Calculated properties

r2SCAN+rVV10 predicts that rhombohedral KNa2IrBr6 (R3, rhombohedral) has a formation energy relative to the convex hull of 75 meV/atom, an atomisation energy per atom of 3.16 eV atom⁻¹, a density ρ of 4.31 g cm⁻³ and a DFT+SOC formation energy of -1.194 eV atom⁻¹.